binary-encounter-Bethe (BEB) theory on G0W0 levels//ωB97X-D3(BJ) predicts that gaseous TiI4 (name: titanium tetraiodide) (remark: not checked against measurements) has a total electron-impact ionization cross section at 70 eV of 25.1 Å², a total electron-impact ionization cross section at 100 eV of 23.0 Å², a total electron-impact ionization cross section at 200 eV of 16.8 Å², a total electron-impact ionization cross section at 500 eV of 9.27 Å² and a total electron-impact ionization cross section at 1000 eV of 5.48 Å².